Crystal; Symmetry; Functional; Density [g/cm^3]; Energy above the convex hull of competing phases [meV per atom]; Crystal binding energy relative to isolated atoms [eV/atom]; Electronic density of states at the Fermi level N(E_F) [per eV per atom]
orthorhombic NiYSi₂; Cmcm; DFT (r2SCAN); 5.16; 181; 5.22; 0.37